ReRhP2 (P21/m)
functional: r2SCAN+rVV10
energy of formation: -0.56 eV/atom

Ni₃ZnO₄ (Cmmm)
functional: r2SCAN+U
volume: 9.3 Å³/atom

(10-12) GaCr₂N surface (P6₃/mmc)
functional: r²SCAN
surface energy: 1.62 J/m2

Sc₃NiO₆ (P2₁/c)
functional: r2SCAN+U
density: 4.54 g/cm³
energy above competing phases: 99 meV/atom

Mn2Sc2S5 (C2221)
functional: r2SCAN+rVV10
energy of formation: -1.71 eV/atom

Mo₂Zr₂Si (C2/m)
functional: r²SCAN
volume: 17.7 Å³/atom

(120) lithium gallium selenide surface (Pna2₁)
functional: r²SCAN
surface energy: 0.43 J/m2

Os₃MnLi (Pbcm)
functional: r²SCAN
net moment: 0.00 μB/atom

GaInZn₃N₄ (P1)
functional: r²SCAN
energy of formation: -0.15 eV/atom

Rb2KI2 (P4/nmm)
functional: rev-vdW-DF2
density: 2.80 g/cm³
energy above competing phases: 32 meV/atom
states at Fermi level: 0.23 per eV per atom

Bi₂Cr₂Ca (Pmma)
functional: r²SCAN
density: 7.85 g/cm³
energy above competing phases: 74 meV/atom
cohesive energy: 3.03 eV/atom
states at Fermi level: 0.24 per eV per atom

Ag2Hg3Se4 (P-43m)
functional: r2SCAN+rVV10
net moment: 0.00 μB/atom